Computed values

tetragonal CuFeBi (P4/nmm) | r2SCAN | net magnetic moment μ 0.9 μ_B/atom
Pb2CoTeO6 (R-3), +3.6% uniaxial strain along [0001] | HSE06 | net magnetic moment μ 0.3 μ_B/atom
trigonal Sr3Fe2PbO9 (P-3m1) | HSE06 | net magnetic moment μ 0.5 μ_B/atom
scheelite-type SmAsO4, +1.6% biaxial strain parallel to (001), zero out-of-plane strain | HSE06 | net magnetic moment μ 0.8 μ_B/atom
orthorhombic CoFe2Ni5 (Cmmm) | r2SCAN | net magnetic moment μ 1.4 μ_B/atom
rhombohedral Cr2Se3, -3% biaxial strain parallel to (0001) | HSE06 | net magnetic moment μ 1.2 μ_B/atom
tetragonal Sr2CaRuO6 (I4/m), -2.4% biaxial strain parallel to (001), zero out-of-plane strain | PBEsol | net magnetic moment μ 0.2 μ_B/atom
tetragonal MnFe8Pt3Pd4 (P4mm) | r2SCAN | net magnetic moment μ 1.9 μ_B/atom
Heusler NbCo2Al (Fm-3m), ε_[001] = -0.5%, uniaxial | LDA+SOC | net magnetic moment μ 0.4 μ_B/atom; vs experiment: unstrained NbCo2Al (Fm-3m): saturation moment per atom = 0.338 μB (at 4.2 or 5 K)
hexagonal Fe6GaSn (P-6m2) | r2SCAN | net magnetic moment μ 1.9 μ_B/atom
tetragonal PrAgAl3 (I4mm), +1.5% biaxial strain parallel to (100), zero out-of-plane strain | HSE06 | net magnetic moment μ 0.4 μ_B/atom
Fe3Ni5 (R-3m), at 2.5 GPa | MS-B86bl | net magnetic moment μ 1.4 μ_B/atom